Computed values

| Crystal | Case | Functional | Remark | Result |
|---|---|---|---|---|
| otherwise clean InAs(110) | reaction H2(g) + Cl* → H* + HCl(g) (exchange with a surface group; the molecule's H atom bonds to the surface group's Cl atom, and the rest of the molecule stays on the surface) at a surface In atom, a neighbouring As bears H, 1.57 nm² cell | r2SCAN+rVV10 | - | d(H–Cl) at the TS (bond formed) 1.65 angstrom; TS bond length of the H–H bond that is cleaved 0.92 angstrom; R(In-Cl) in the transition-state geometry, bond broken 3.34 angstrom; lower bound on the imaginary vibrational wavenumber of the transition state 415 cm⁻¹ |
| hydroxylated α-Al2O3(0001) with 15.3 bridging OH per nm² | reaction O-H* + WCl6 → O-WCl5* + HCl (first ligand exchange), 1.37 nm² cell | r2SCAN+rVV10 | the saddle covers only a later part of the step | TS bond length of the new H-Cl bond 1.62 angstrom; TS bond length of the new W-O bond 1.76 angstrom; saddle-point distance R(O···H) of the bond broken in the reaction 1.14 angstrom; saddle-point distance R(W···Cl) of the bond broken in the reaction 3.29 angstrom |